{"formula": "V7Ni", "sg": "I4/mmm", "xc": "OFR2", "density of states within about 0.4 eV of the Fermi level [states/eV per atom]": 1.148}
{"formula": "tetragonal SrMg4", "sg": "I4/m, No. 87", "case": "(001) surface plane, 10.6 Å film", "xc": "r²SCAN", "surface energy [J/m²]": 0.6}
{"formula": "rhombohedral Zr6InC", "sg": "R-3, No. 148", "case": "(11-20) surface plane, 4.3 Å film", "xc": "r2SCAN+SOC", "density of states within about 0.2 eV of the Fermi level [states/eV per atom]": 0.926}
{"formula": "monoclinic MnCrF5", "sg": "C2/c, No. 15", "xc": "HSE", "computed widest gap near the Fermi level [eV]": 3.852, "computed gap between filled and empty levels [eV]": 3.852, "largest spin moment on one atom [μB]": 4.399}
{"formula": "tetragonal Rb4KF5", "sg": "I4/mmm, No. 139", "case": "(100) surface plane, 3.9 Å film", "xc": "r²SCAN", "computed smallest direct gap [eV]": 5.458}
{"formula": "rhombohedral Sc4Pd2Al", "sg": "R-3m, No. 166", "xc": "v2-sregTM", "density of states within about 0.4 eV of the Fermi level [states/eV per atom]": 0.873}
{"formula": "Ti2Co", "sg": "I4/mmm", "xc": "DFT-LDA", "remark": "doubtful: it includes the strain energy of another functional's geometry", "energy of formation [eV per atom]": -0.3}
{"formula": "monoclinic InGaAl8N4P6", "sg": "Cm, No. 8", "xc": "vdW-DF2", "computed band gap [eV]": 0.0}